DFT results

compound  symmetry  case  theory  remark  result
CdGaON  Pca21  -  HSE06  -  theoretical smallest valence-to-conduction band separation at the same k-point 1.68 eV
Ni$_{16}$Ti$_{7}$MoO$_{32}$  P$\bar{4}$3m, No. 215  -  HSE06  -  volume 10.4 Å3/atom
BiZr$_{4}$Te$_{3}$  P$\bar{6}$m2, No. 187  -  r2SCAN+D4  -  formation enthalpy -0.88 eV atom⁻¹
AcSi$_{2}$  I4$_{1}$/amd, No. 141  -  r2SCAN  -  formation enthalpy -0.60 eV atom⁻¹
NbZn$_{3}$Ga$_{3}$  R$\bar{3}$m, No. 166  (0001) face  r2SCAN  -  specific surface energy 1.07 J m-2
FeB-type YCu  Pnma  (101) surface  r2SCAN  -  specific surface energy 1.21 J m-2
Ag$_{2}$S$_{3}$  Fdd2, No. 43  -  r2SCAN+rVV10  -  degree of flatness of the equilibrium particle shape 1.11
HgCd3Te4  P-4m2  -  PBEsol  -  weighted surface energy of the Wulff shape 0.23 J m-2; surface area fraction of the dominant form on the equilibrium crystal shape 38 %; degree of flatness of the equilibrium particle shape 1.46; crystal elongation from the Wulff construction 1; sphericity of the equilibrium crystal shape 0.88; 5 nm particle formation energy -0.256 eV atom⁻¹
CuGeAsTe  I2$_{1}$2$_{1}$2$_{1}$, No. 24  -  r2SCAN+rVV10  -  formation enthalpy -0.04 eV atom⁻¹
Ba$_{4}$Nb$_{2}$O$_{9}$  P321, No. 150  -  HSEsol  -  formation enthalpy -3.08 eV atom⁻¹
Au$_{2}$Sb$_{3}$  P6$_{3}$/mmc, No. 194  (10$\bar{1}$2) face  r2SCAN+D4  -  specific surface energy 0.50 J m-2
Ti$_{3}$N$_{2}$  R$\bar{3}$c, No. 167  -  r2SCAN  −2.13 eV on another face  ΔE$_{ads}$(CO) at the r²SCAN level -4.052 eV
Sc$_{2}$SbP  P6$_{3}$/mmc, No. 194  -  r2SCAN  -  calculated density 4.58 g/cc; E$_{compound}$ − E$_{competing}$ phases 23 meV atom⁻¹; cohesion energy 4.88 eV atom⁻¹; density of states at the Fermi level 0.23 per eV per atom
MgCdO$_{2}$  R$\bar{3}$m, No. 166  interstitial Na atom  r2SCAN  -  change in total magnetic moment of the cell on adding one Na atom 0.00 μB
Li$_{2}$MnW$_{2}$O$_{8}$  P$\bar{1}$, No. 2  ($\bar{1}$11) face, slab: large  learned potential, on a structure that it relaxed and DFT didn't  -  CO adsorption energy E$_{ads}$ by machine-learned force field (MLFF-optimised geometry, not re-optimised with DFT) -0.38 eV
Ge$_{2}$OsSi$_{21}$O$_{48}$  P1, No. 1  -  r2SCAN  -  net magnetization 0.00 Bohr magnetons per atom